DFT results

## I_Si in PtSi(011) (Si termination, depth 3.1 Å), b < a < c setting
BEEF-vdW on rescaled rev-vdW-DF2 geometries results
remark: the same calculation in rev-vdW-DF2 missed its lab check on pure metals
formation energy of substitutional I on the Si site relative to HI(g) − 1/2 H2(g) and Si(s): 3.71 eV
E_seg (vs. equivalent site 5.1 Å deep, negative when this site is preferred): 0.08 eV

## the reaction CHOH* → HCO* + H* on Al/Ni-terminated NiAl(110)
harmonic transition-state theory on r²SCAN+rVV10//rev-vdW-DF2 results
remark: the same calculation in rev-vdW-DF2 missed its lab check on barriers
log10 of the forward rate constant in s⁻¹ at 200 °C: 7.7
log10 of the forward rate constant in s⁻¹ at 300 °C: 8.6
log10 of the forward rate constant in s⁻¹ at 400 °C: 9.3
log10 of the reverse rate constant in s⁻¹ at 300 °C, per site at unit coverages: 1.3

## the Rh adatom on fcc Rh(110), in a larger cell of 160 sites, ideal cut
RPBE results
remark: not checked against measurements
bulk-referenced formation energy: 0.54 eV

## antiparallel bilayer of SnSe2 on GaSe with its upper layer shifted 1/6 of the cell's long diagonal from AbbA AcB stacking, sites lettered from the bottom, anions in capitals, strained to a common lattice, AbbA BaC is at 1/3
r²SCAN+rVV10 results
remark: not checked against measurements
relative stacking energy (AbbA BaC set to zero): 44.58 meV per unit cell
interlayer spacing d (between the facing atomic planes): 3.623 Å
change in electrostatic potential from the bottom vacuum to the top vacuum: -40.7 mV

## reaction SnHCl3(g) + e⁻ → SnCl3⁻(g) + H(g)
r²SCAN-D4//ωB97X-D3(BJ) results
remark: not checked against measurements
0 K thermochemical threshold energy: -1.20 eV

## aqueous equilibrium [TeF4(H2O)] + F⁻ ⇌ [TeF5(H2O)]⁻
r²SCAN-D4/SMD//B3LYP-D4 with 12 explicit outer waters results
remark: the same calculation in ωB97M-V/SMD missed its lab check; the method's mean absolute error on like measurements is 1.9 log units
log10 of the complex formation constant at 25 °C: 0.4

## ferroelectric orthorhombic HfO2, substitutional As impurity at the O site, 4a site, nearest neighbours 3 Hf + 1 O, d_avg = 2.21 Å
r2SCAN meta-GGA results
distance between As and its nearest neighbor O in the +5 charge state: 1.79 Å
magnitude of the As displacement from its lattice site for defect charge +5: 1.31 Å
distance between As and its nearest neighbor O in the +3 charge state: 1.83 Å
magnitude of the As displacement from its lattice site for defect charge +3: 0.98 Å
distance between As and its nearest neighbor O in the +1 charge state: 2.02 Å
magnitude of the As displacement from its lattice site for defect charge +1: 0.17 Å

## CO* dissociation to C* and O* on the Mo(110) surface in the presence of preadsorbed oxygen (10.7 atoms/nm²), periodic surface cell of 1.12 square nanometres
optB88-vdW//rev-vdW-DF2 results
remark: the same calculation in rev-vdW-DF2 missed its lab check on clean surfaces' barriers; the layer has a lower arrangement that the search missed; the layer rearranges into a higher form than its reference, and a lower one may exist; any barrier to entering the layer is left out
transition-state energy relative to the gas-phase reactant: -0.37 eV

## gas-phase dissociative attachment (e + SiH(CF3) → CF3⁻ + SiH)
ωB97M-V//ωB97X-D3(BJ) results
remark: not checked against measurements
0 K thermochemical threshold energy: 1.30 eV

## Mo/Si-terminated A15 Mo3Si(100) under a thin melt-quenched Al2O3 layer, layer loading 52 atoms per square nanometre, mean of 2 model structures, 95 Å² cell in plane
PBEsol + Boltzmann transport results
remark: the same calculation in r2SCAN missed its lab check on pure metals; a learned potential made the layer
degree of diffuse electron scattering, 1 - p (0 when purely specular): 0.568
surface-scattering contribution to the resistivity–thickness product per surface, thick-film limit, averaged over current directions: 11.27 μΩ cm nm
Δρ·d per surface (thick-film limit, current along the less resistive of two orthogonal surface axes): 11.27 μΩ cm nm
per-surface coefficient of the 1/d term in the resistivity of a thick film of thickness d, along the more resistive of two perpendicular in-plane axes: 11.27 μΩ cm nm

## polar orthorhombic (Pca21) Hf0.5Zr0.5O2 with Pb on 9.38% of the cation sites and compensating vacancies on 4.69% of the O sites, zero pressure, one Zr15Hf14Pb3O61 SQS
r2SCAN meta-GGA results
remark: not checked against measurements
a: 5.319 Å
unit-cell edge b: 5.051 Å
c-axis lattice parameter: 5.145 Å

## Os (No. 194), free-standing (11-20) nanofilm (thickness 1.1 nm), 8 ML thick
PBEsol on rescaled r²SCAN geometries results
remark: not checked against measurements; the relaxation wasn't fully converged
excess energy with respect to bulk at 0 K: 0.734 eV atom⁻¹
excess energy per unit nominal surface area at 0 K: 4.62 J/m2

## amorphous In-Ga-Zn oxide (In:Ga:Zn = 1:4:1), Ga atom (bonded to 4 O; 3.77 Å from the defect) (the lower in coupling of 2 such) at an O vacancy holding one H (charge -1; as H on metal; the missing O was bonded to 1 In and 2 Ga; nearest metals Ga at 1.4 Å, In at 1.9 Å, Ga at 2.1 Å, In at 3.4 Å and Ga at 3.5 Å)
r2SCAN meta-GGA results
remark: such values missed their lab check; a learned potential made the glass; metals trap two of the electrons, and in HSE06 such forms are almost never as stable as charge +1
⁷¹Ga C_Q: 25.3 MHz
η (EFG): 0.35

## beta-Ga2O3, substitutional C impurity at the O site, 3-coordinated O site next to two Ga_tet, uncharged, C off-site in the optimized geometry, orientational average
r²SCAN + T-matrix and Boltzmann transport results
remark: this method missed its lab check
defect concentration giving ΔκL/κL,0 = −10% at room temperature: 8.6e+19 per cm³

## Pd2Si (palladium silicide) (No. 189), bound F–vacancy pair, with the vacancy on the Pd site,, lowest in energy of the symmetry-distinct Pd sites, F–Si coordination number 1
r2SCAN meta-GGA results
remark: not checked against measurements
vacancy trapping energy of interstitial fluorine neglecting zero-point energy (positive when trapping is favorable): 0.90 eV
interstitial F–vacancy binding energy including zero-point energy (positive = attractive): 0.90 eV

## solid Sn(S2CNEt2)2(Me)2, C2/c molecular crystal with 6 formula units in the primitive unit cell
rev-vdW-DF2 results
average Sn–S bond length: 2.581 Å
average Sn–C bond length: 2.152 Å
shortest intermolecular d(S···H): 2.72 Å
closest approach of sulfur atoms in different molecules: 3.50 Å
shortest intermolecular d(C···H): 2.75 Å
shortest intermolecular d(Sn···S): 4.10 Å

## α-quartz SiO2(0001) with 9.7 geminal silanols per nm², etch step (*O)SiF3 + NH3(g) → *OH + SiF3(NH2)(g) (NH3 breaking the last Si-O back bond; once the site has reacted with 1 HF), 1.44 nm² cell
r²SCAN+rVV10 results
energy of the highest occupied state of the initial slab, referenced to vacuum: -8.18 eV
slab conduction band minimum (CBM) including surface states, relative to vacuum, before reaction: -1.92 eV
highest occupied energy level of the slab relative to vacuum after the reaction step and removal of any gaseous product: -8.01 eV
lowest unoccupied energy level of the slab relative to vacuum after the reaction step and removal of any gaseous product: -1.91 eV

## SiBrCl* decomposition to SiBr* + Cl* on the Si termination of C49-TiSi2(021) in the a < c < b cell setting
optB88-vdW//rev-vdW-DF2 results
remark: not checked against measurements
ΔrE for separately adsorbed species: -0.62 eV

## indium zinc oxide (amorphous, 1 In per 3 Zn), Zn atom (bonded to 4 O; 2.34 Å from the defect) at an O vacancy holding one H (charge +1; as H on metal; the missing O was bonded to 1 In and 3 Zn; nearest metals In at 1.9 Å, Zn at 2.0 Å, Zn at 2.0 Å, Zn at 2.3 Å and Zn at 3.4 Å)
HSE06 on r²SCAN geometries results
remark: such values missed their lab check; a learned potential made the glass; includes a lasting rearrangement of the glass
⁶⁷Zn quadrupole coupling C_Q (eQV_zz/h): 23.8 MHz

## a shorted capacitor of polar (Pca21) Hf0.5Zr0.5O2 (001) between CoAl(110) electrodes, 8 cation planes thick, ordered alloy, CsCl-type CoAl strained to fit the film, abrupt single-domain model, polarization counted from cubic fluorite, polarized from bottom to top, with one O moved from the film's outermost layer into the electrode at the top interface, one per 79 Å², neutral cell, planes counted from the interface that the polarization points away from
r²SCAN+rVV10 results
remark: not checked against measurements; the electrode is strained by up to 6.9%
Fermi-level density of states of cation layer 1: 0.033 per eV per cation
Fermi-level density of states of cation layer 2: 0.0025 per eV per cation
Fermi-level density of states of cation layer 3: 0.00011 per eV per cation
Fermi-level density of states of cation layer 4: 1.1e-05 per eV per cation
Fermi-level density of states of cation layer 5: 3e-05 per eV per cation
Fermi-level density of states of cation layer 6: 0.00039 per eV per cation

## H-covered Si(110) surface, apart from the reacting sites, reaction SiH3* + H* → SiH2* + H2(g) (elimination from an adsorbed fragment; the group's H leaves with the other site's H) at two bonded surface atoms (Si-SiH3 and Si-H), 1.25 nm² simulation cell
rev-vdW-DF2//r²SCAN+rVV10 results
remark: not checked against measurements
ΔE_rxn (separated products, best site found): 1.56 eV

## crystalline SbBr3, molecular crystal, space group Pnma
rev-vdW-DF2 results
remark: this method missed its lab check on differences between like compounds; melting and decomposition are ignored; the crystal's bond lengths may be wrong, to judge by measurements; this functional's sublimation energies depend on the pseudopotentials
log₁₀[p_vap(25 °C)/Pa]: -0.3
log₁₀[p_vap(75 °C)/Pa]: 1.8
log₁₀[p_vap(125 °C)/Pa]: 3.3
T_subl at p_sat = 1 Torr: 357 K

## Cu native-oxide surrogate, Cu2O(100) with 5.6 bridging OH per square nanometer, reaction Hf(OiPr)4 → Hf(OiPr)3* + OiPr* (with further changes of bonds; Hf(OiPr)4 = tetraisopropoxohafnium), 1.43 nm² periodic slab model
r²SCAN+rVV10 results
remark: not checked against measurements; other bonds change too
ΔE, separated reactants → adsorbed products, annealed surface: -1.67 eV

## amorphous InGaZnO4 quenched at 3 K/ps, In atom (bonded to 6 O; 2.78 Å from the defect) at interstitial H (charge +1; as a hydroxyl; nearest metals Zn at 2.3 Å, Ga at 2.4 Å, In at 2.5 Å, In at 2.8 Å and Zn at 3.0 Å)
r2SCAN meta-GGA results
remark: such values missed their lab check, which had only other elements; a learned potential made the glass; includes a lasting rearrangement of the glass
¹¹⁵In NMR quadrupolar coupling parameter C_Q: 164 MHz
η (EFG): 0.35